DFT results

With r2SCAN+rVV10, we obtain for Zn2BeMnTe4 (I-42m, no. 121) a density of 5.36 g/cm³, an energy above competing phases of 20 meV/atom and a cohesive energy of 3.09 eV/atom.
With r2SCAN, we obtain for NaMg(SO4)F (C2/c, no. 15) a density of 2.95 g/cm³, an energy above competing phases of -13 meV/atom and a cohesive energy of 4.64 eV/atom.
Calculations on Ba3CdZr4O12 (R3, no. 146) with r2SCAN yield a density of 6.25 g/cm³ and a cohesive energy of 6.54 eV/atom.
With r2SCAN, we obtain for CaBe2N2 (I4/mcm) a density of 2.73 g/cm³, an energy above competing phases of -92 meV/atom and a cohesive energy of 5.13 eV/atom.
Calculations on NbOsSb (F-43m, no. 216) with r2SCAN+rVV10 yield a density of 11.37 g/cm³, an energy above competing phases of -121 meV/atom and a cohesive energy of 6.43 eV/atom.
With r2SCAN+U, we obtain for Ba2CoSbO6 (C2/c, no. 15) a density of 6.89 g/cm³ and an energy above competing phases of 7 meV/atom.
With r2SCAN, we obtain for Ca2AlSbO6 (R-3, no. 148) a density of 4.88 g/cm³, an energy above competing phases of 13 meV/atom and a cohesive energy of 5.52 eV/atom.
Calculations on Cs2HgPdCl6 (I4/mmm) with r2SCAN+rVV10 yield a density of 4.52 g/cm³, an energy above competing phases of -12 meV/atom and a cohesive energy of 2.94 eV/atom.
Calculations on C5H4O2S2 (P-1) with r2SCAN+D4 yield a density of 1.66 g/cm³ and an energy above competing phases of 250 meV/atom.
Calculations on Co2TiO5 (Cc, no. 9) with r2SCAN+rVV10 yield a density of 5.53 g/cm³, an energy above competing phases of 68 meV/atom and a cohesive energy of 5.71 eV/atom.
With r2SCAN+rVV10, we obtain for K2HfCl6 (Fm-3m) a density of 3.22 g/cm³, an energy above competing phases of 9 meV/atom and a cohesive energy of 4.14 eV/atom.
With r2SCAN+U, we obtain for Li6Ni13Si6O32 (C2/m) a density of 4.81 g/cm³ and a states at Fermi level of 0.30 per eV per atom.
Calculations on NaMn3O4 (Pm-3m, no. 221) with r2SCAN yield a density of 5.09 g/cm³, an energy above competing phases of 125 meV/atom, a cohesive energy of 4.63 eV/atom and a states at Fermi level of 0.23 per eV per atom.
Calculations on LuAgSn (P-62m, no. 189) with r2SCAN yield a density of 9.87 g/cm³, a cohesive energy of 4.02 eV/atom and a states at Fermi level of 0.13 per eV per atom.
Calculations on LuMg2TaN4 (P4122, no. 91) with r2SCAN yield a density of 8.56 g/cm³, an energy above competing phases of 28 meV/atom and a cohesive energy of 5.84 eV/atom.
With r2SCAN, we obtain for Cs3Mn4Fe2Sb6 (C2/m, no. 12) a density of 5.21 g/cm³ and a states at Fermi level of 0.577 per eV per atom.
Calculations on GaAl3O6 (Pmn21, no. 31) with r2SCAN yield a density of 4.27 g/cm³, an energy above competing phases of 18 meV/atom and a cohesive energy of 6.05 eV/atom.
Calculations on PdPtSe2 (Pmmm, no. 47) with r2SCAN yield a density of 8.76 g/cm³, an energy above competing phases of 25 meV/atom, a cohesive energy of 4.08 eV/atom and a states at Fermi level of 0.10 per eV per atom.
With r2SCAN, we obtain for Mn2GaN4 (Fd-3m, no. 227) a density of 5.71 g/cm³, an energy above competing phases of 154 meV/atom, a cohesive energy of 4.44 eV/atom and a states at Fermi level of 0.06 per eV per atom.
Calculations on Tl2ZnSe2 (C2/m, no. 12) (without spin polarization) with r2SCAN+rVV10 yield a density of 7.49 g/cm³ and a cohesive energy of 2.90 eV/atom.
Calculations on Rb2Ag2GeS4 (Fddd, no. 70) with r2SCAN+rVV10 yield a density of 4.20 g/cm³, an energy above competing phases of -13 meV/atom and a cohesive energy of 3.51 eV/atom. In experiments on Rb2Ag2GeS4 (monoclinic), the density is 4.159 g/cm³ (calculated from X-ray cell).
With r2SCAN, we obtain for Ag4P2O7 (Fmm2, no. 42) a density of 5.22 g/cm³. In the lab, Ag4P2O7 (phase not stated) shows a density of 5300 kg/m³.
With r2SCAN+U, we obtain for Rb2AgFeCl6 (Fm-3m) a density of 3.47 g/cm³ and an energy above competing phases of -22 meV/atom.
Calculations on C3PO3N3 (R3m, no. 160) with r2SCAN+D4 yield a density of 1.67 g/cm³ and an energy above competing phases of 386 meV/atom.